DFT results

rubidium tin oxide Rb4SnO3 in Pbca, no. 61, (010) surface plane / r2SCAN+rVV10 / surface energy 0.29 J/m²
tantalum selenide Ta2Se3 in P21/m, no. 11, (10-1) surface plane / r2SCAN+rVV10 / surface energy 0.33 J/m²